HSE06 gives orthorhombic Zn3MoN4 [Pmn21] a calculated electronic band gap of 3.29 eV.
HSE06 predicts that monoclinic K2Nb3Cl9 [C2/m] has a calculated electronic band gap of 1.53 eV.
HSE06+D3 gives rhombohedral CNI [R3m] a calculated electronic band gap of 5.56 eV.
r2SCAN+rVV10 gives CuCd2GaSe2S2 [Cm] a calculated electronic band gap of 0.06 eV.
HSE06 predicts that monoclinic Sr3P2O2S6 [C2/m] has a calculated electronic band gap of 2.78 eV.
r2SCAN0 predicts that monoclinic ScMoO4 [P2/c] has a calculated electronic band gap of 2.79 eV.
r2SCAN gives hexagonal CaNi5 [P6/mmm] a calculated electronic band gap of 0.00 eV.
HSE06 gives YAlO3 [Pnma] a calculated electronic band gap of 7.36 eV.